First-principles data

r2SCAN predicts that the tetragonal Fe₇Co₃Al₁₀ (110) surface [P4/mmm] has a surface formation energy of 2.19 J/m2.
r2SCAN gives the trigonal Re₂TcO₆ (11-21) surface [P-31m] a surface formation energy of 1.73 J/m2.
PBEsol+DMFT at 600 K with a fixed double counting, paramagnetic gives cubic Co₇Si [Im-3m] (double counting: fixed, bands: pbesol, kelvin: 600) a PM-state E_gap (DMFT) of 0.0 eV, a ratio of the DMFT effective mass to the band mass of 3.08, a Sommerfeld parameter γ per f.u. in dynamical mean-field theory (DMFT) of 282.0 mJ/(mol K²), a largest long-time local moment (z component, paramagnetic DMFT) of 1.32 μ_B and a largest single-axis instantaneous local moment from dynamical mean-field theory of 1.77 μ_B.
PBEsol+DMFT at 600 K with a fixed double counting gives cubic ZnV₄S₈ [F-43m] (double counting: fixed, bands: pbesol, kelvin: 600) a DMFT magnetic-ion character of the band-edge states (lesser of the two edge values, 0 if there is no gap or a broad band defines it) of 0.00 %.
r2SCAN+U gives the tetragonal Mn₄PtAl₂B₄O₁₂ (001) surface [I-42m] (remark: may be polar) a surface formation energy of 1.12 J/m2.
r2SCAN gives orthorhombic VW₂ [Fmmm] a V/N of 15.0 A^3/atom.
r2SCAN gives tetragonal CaSc₂Ni [P4/nmm] (remark: the magnetic order is undecided) a net spin moment of 0.26 Bohr magnetons per atom.
r2SCAN+U predicts that the (110) surface of Bi3FeO6 [Cmc21] has an ionization energy of 5.39 eV.
G0W0@HSE06 with spin-orbit coupling gives monoclinic indium antimonide [C2/m] (start: HSE06) a G₀W₀ margin of the topological class of 0.55 eV, an E_inv (G0W0, negative for inverted bands) of -0.55 eV and a lasting inversion energy E_inv at the G_0W_0 level of -0.55 eV.
r2SCAN+U gives monoclinic NiAu₂ZrO₄ [C2/m] a theoretical energy gap of 1.41 eV.
r2SCAN gives the orthorhombic Ta₃BC₂ (001) surface [Pmmn] a surface formation energy of 1.62 J/m2.
r2SCAN predicts that monoclinic Cu₂TiO₄ [P2] has a net spin moment of 0.00 Bohr magnetons per atom.